According to HSE06, HfZrO4 [P-4m2] has an electronic permittivity of 4.59, a refractive index of 2.14, a birefringence of 0.102, a reflectance below the gap of 0.132 and an electronic polarisability of 8.74 Å³ per formula unit.

At the PBEsol+U level, double perovskite La2NiRuO6 shows an electronic permittivity of 6.47, an ionic permittivity of 15.1, a refractive index of 2.54, a birefringence of 0.044, a reflectance below the gap of 0.190 and an electronic polarisability of 18.8 Å³ per formula unit.

According to HSE06, rhombohedral ScGa(BO3)2 [R-3] has an electronic permittivity of 3.39, a refractive index of 1.84, a birefringence of 0.081, a reflectance below the gap of 0.088 and an electronic polarisability of 9.83 Å³ per formula unit.

At the HSE06 level, monoclinic SrGeVO5 [C2/c] shows an electronic permittivity of 4.34, a refractive index of 2.08, a birefringence of 0.322, a reflectance below the gap of 0.123 and an electronic polarisability of 12.6 Å³ per formula unit.

At the HSE06 level, monoclinic Ca5AgO6 [C2/m] shows an electronic permittivity of 4.56, a refractive index of 2.13, a birefringence of 0.406, a reflectance below the gap of 0.131 and an electronic polarisability of 21.2 Å³ per formula unit.

At the r2SCAN level, cubic KBiF6 [Ia-3] (remark: has imaginary modes) shows an electronic permittivity of 2.09, a refractive index of 1.44, a birefringence of 0.000, a reflectance below the gap of 0.033, an electronic polarisability of 8.72 Å³ per formula unit and a highest polar longitudinal frequency of 589 cm-1.

According to r2SCAN, α-LiAlO2 [R-3m] has an electronic permittivity of 2.91, an ionic permittivity of 8.13, a refractive index of 1.71, a birefringence of 0.049, a reflectance below the gap of 0.068 and an electronic polarisability of 2.97 Å³ per formula unit. Experiment gives LiAlO2 (phase not stated) a refractive index of 1.624 (at 589 nm, in the basal plane).

At the r2SCAN level, monoclinic InGa3N4 [Cm] shows an electronic permittivity of 6.02, an ionic permittivity of 4.85, a refractive index of 2.45, a birefringence of 0.048, a reflectance below the gap of 0.177 and an electronic polarisability of 14.8 Å³ per formula unit.

At the HSE06 level, monoclinic Lu3IrO7 [P21/m] shows an electronic permittivity of 5.20, a refractive index of 2.28, a birefringence of 0.146, a reflectance below the gap of 0.152 and an electronic polarisability of 18.7 Å³ per formula unit.

At the r2SCAN level, rhombohedral Cu4SnP10 [R3m] shows an electronic permittivity of 14.3, an ionic permittivity of 1.67, a refractive index of 3.78, a birefringence of 0.144, a reflectance below the gap of 0.338 and an electronic polarisability of 52.9 Å³ per formula unit.

According to r2SCAN, Ho2CF2 [P-3m1] has an electronic permittivity of 6.15, an ionic permittivity of 19.9, a refractive index of 2.48, a birefringence of 0.618, a reflectance below the gap of 0.181 and an electronic polarisability of 10.8 Å³ per formula unit.

According to HSE06, orthorhombic SrNb2O4 [Pbcm] has an electronic permittivity of 7.63, a refractive index of 2.76, a birefringence of 1.108, a reflectance below the gap of 0.219 and an electronic polarisability of 15.4 Å³ per formula unit.

At the r2SCAN+U and HSE06 level, SrCoAs2O7 [P21/c] shows an electronic permittivity of 3.00, an ionic permittivity of 4.93, a refractive index of 1.73, a birefringence of 0.015, a reflectance below the gap of 0.072 and an electronic polarisability of 14.5 Å³ per formula unit.

At the r2SCAN level, monoclinic Li2AlO(BO3) [P21/c] shows an electronic permittivity of 2.48, an ionic permittivity of 3.06, a refractive index of 1.57, a birefringence of 0.053, a reflectance below the gap of 0.050 and an electronic polarisability of 6.38 Å³ per formula unit.

At the r2SCAN level, NaS2 [I-42d] shows an electronic permittivity of 4.24, an ionic permittivity of 3.98, a refractive index of 2.06, a birefringence of 0.211, a reflectance below the gap of 0.120 and an electronic polarisability of 8.40 Å³ per formula unit.

According to r2SCAN and r2SCAN+rVV10, monoclinic Ba3Sr2CaTe6 [C2/m] has an electronic permittivity of 5.51, an ionic permittivity of 5.55, a refractive index of 2.35, a birefringence of 0.011, a reflectance below the gap of 0.162 and an electronic polarisability of 67.3 Å³ per formula unit.

At the r2SCAN+U and HSE06 level, tetragonal InGeWO6 [P42nm] shows an electronic permittivity of 4.81, an ionic permittivity of 17.3, a refractive index of 2.19, a birefringence of 0.152, a reflectance below the gap of 0.140 and an electronic polarisability of 13.3 Å³ per formula unit.

At the HSE06 level, orthorhombic Sr2CaMoN4 [Pmn21] shows an electronic permittivity of 4.60, a refractive index of 2.15, a birefringence of 0.040, a reflectance below the gap of 0.133 and an electronic polarisability of 19.2 Å³ per formula unit.

According to HSE06, rhombohedral AuAlS2 [R-3m] has an electronic permittivity of 6.63, a refractive index of 2.58, a birefringence of 0.324, a reflectance below the gap of 0.194 and an electronic polarisability of 12.1 Å³ per formula unit.

According to HSE06, CaAl2SiO6 [C2] has an electronic permittivity of 2.91, a refractive index of 1.71, a birefringence of 0.031, a reflectance below the gap of 0.068 and an electronic polarisability of 9.79 Å³ per formula unit. In the lab, CaAl2SiO6 (clinopyroxene, C2/c) shows a refractive index of 1.71 (at 589 nm, least principal value).

At the r2SCAN level, rhombohedral ZnGaAsS [R3m] shows an electronic permittivity of 7.95, an ionic permittivity of 3.02, a refractive index of 2.82, a birefringence of 0.123, a reflectance below the gap of 0.227 and an electronic polarisability of 14.2 Å³ per formula unit.

At the r2SCAN and r2SCAN+rVV10 level, Li2TeO3 [C2/c] shows an electronic permittivity of 3.16, an ionic permittivity of 2.75, a refractive index of 1.78, a birefringence of 0.122, a reflectance below the gap of 0.078 and an electronic polarisability of 7.88 Å³ per formula unit.

According to PBEsol+U, monoclinic Fe5O7 [Cm] has an electronic permittivity of 9.96, an ionic permittivity of 38.0, a refractive index of 3.16, a birefringence of 0.307, a reflectance below the gap of 0.269 and an electronic polarisability of 20.8 Å³ per formula unit.

According to HSE06, orthorhombic La2(SeO3)3 [Pnma] has an electronic permittivity of 3.39, a refractive index of 1.84, a birefringence of 0.042, a reflectance below the gap of 0.088 and an electronic polarisability of 22.8 Å³ per formula unit.

At the HSE06 level, monoclinic Y4MgS7 [Cm] shows an electronic permittivity of 5.95, a refractive index of 2.44, a birefringence of 0.083, a reflectance below the gap of 0.175 and an electronic polarisability of 39.5 Å³ per formula unit.

According to r2SCAN+U and HSE06, tetragonal MgNiPdF6 [P42nm] has an electronic permittivity of 2.46, an ionic permittivity of 2.79, a refractive index of 1.57, a birefringence of 0.043, a reflectance below the gap of 0.049 and an electronic polarisability of 8.44 Å³ per formula unit.

At the r2SCAN level, monoclinic LiSb3O8 [P21/c] shows an electronic permittivity of 3.97, an ionic permittivity of 7.30, a refractive index of 1.99, a birefringence of 0.077, a reflectance below the gap of 0.110 and an electronic polarisability of 16.1 Å³ per formula unit.

According to r2SCAN, triclinic Hf7ZrO16 [P-1] has an electronic permittivity of 4.58, an ionic permittivity of 13.4, a refractive index of 2.14, a birefringence of 0.085, a reflectance below the gap of 0.132 and an electronic polarisability of 36.1 Å³ per formula unit.

According to HSE06, rhombohedral MnPSe3 [R-3] has an electronic permittivity of 6.69, a refractive index of 2.59, a birefringence of 0.551, a reflectance below the gap of 0.196 and an electronic polarisability of 18.3 Å³ per formula unit.

At the HSE06 level, thortveitite-type Mn2As2O7 shows an electronic permittivity of 3.25, a refractive index of 1.80, a birefringence of 0.029, a reflectance below the gap of 0.082 and an electronic polarisability of 14.3 Å³ per formula unit.

According to r2SCAN and r2SCAN+rVV10, rhombohedral MoTeSe [R3m] has an electronic permittivity of 14.6, an ionic permittivity of 0.86, a refractive index of 3.82, a birefringence of 1.421, a reflectance below the gap of 0.342 and an electronic polarisability of 13.5 Å³ per formula unit.

At the r2SCAN level, trigonal SrAlGeH [P3m1] shows an electronic permittivity of 11.4, an ionic permittivity of 6.17, a refractive index of 3.37, a birefringence of 0.416, a reflectance below the gap of 0.295 and an electronic polarisability of 14.4 Å³ per formula unit.